Task: estimate the DFT-PBEsol result for Ag3CuCo2Sn2 (Pm) (constrained to the Ag3CuPd2Sn2 lattice).
Answer: density of states N(E) averaged over approximately E_F ± 0.2 eV 0.827 states/eV per atom, spin polarization ratio near the Fermi energy -42.36 % and largest local magnetic moment (spin contribution) 1.065 Bohr magnetons

Q: What does DFT-r2SCAN give for PbSnF4 (C222_1) (+1% (010) biaxial strain)?
A: The calculated band gap is 3.6 eV.
Experiment gives unstrained PbSnF4 (fluorite, Fm-3m) a band gap of 3.5 eV (quenched to room temperature).

Q: What does DFT-PBE give for In2NAs (R3m) (-3% (11-20) biaxial strain)?
A: The density of states N(E) averaged over approximately E_F ± 0.2 eV is 0.167 states/eV per atom, the strain energy per atom is 16.36 meV atom⁻¹ and the mean in-plane stress σ_∥ (positive = tensile) is -3.865 GPa.

Q: What does r2SCAN0 give for ordered In0.25Sc0.5Al0.25N (P-4m2) (-0.75% (001) biaxial strain)?
A: The calculated E_g^dir is 3.924 eV.